First-principles data

crystal  case  theory  remark  estimated residual outward kinetic energy of Cu after escape, for a recoil energy of 5.337 eV [eV]  estimated residual outward kinetic energy of Cu after escape, for a recoil energy of 5.631 eV [eV]  estimated residual outward kinetic energy of Cu after escape, for a recoil energy of 6.438 eV [eV]
Cl-modified Cu(100) (1.0 Cl nm⁻² added to the bare surface)  recoil ejection of Cu from the surface, Cu given momentum along the outward surface normal, 8 Cu-Cu and 1 Cu-Cl bonds to the rest of the surface, Δz = 1.67 Å below the highest atom, 1.01 nm² cell, 0 K  r2SCAN molecular dynamics  not checked against measurements  0.07  0.37  1.21